formula  symmetry  functional  formation energy per atom [eV/atom]
NiIrO4  P-421m  r2SCAN+U  -1.0
Ca3IrO5  C2/c  r2SCAN  -2.4
Y6TiF22  P-1  r2SCAN+rVV10  -4.4
Ti<sub>3</sub>ZrLi<sub>2</sub>Na<sub>4</sub>Te<sub>9</sub>  No. 156  r2SCAN  -1.0
In<sub>5</sub>Pd<sub>7</sub>  No. 10  r2SCAN  -0.6
Al<sub>6</sub>CoFe<sub>3</sub>  No. 123  r2SCAN  -0.3
In<sub>2</sub>SiS<sub>5</sub>  No. 1  r2SCAN+rVV10  -0.7
InLa<sub>2</sub>Li  No. 225  r2SCAN  -0.4
Au<sub>7</sub>Fe<sub>2</sub>Nb  No. 129  r2SCAN  0.0
V<sub>2</sub>IrO<sub>7</sub>  No. 205  HSE06+D3  -1.7
YC  No. 33  r2SCAN+rVV10  -0.4
Bi<sub>2</sub>TlK<sub>2</sub>F<sub>10</sub>  No. 83  r2SCAN  -2.6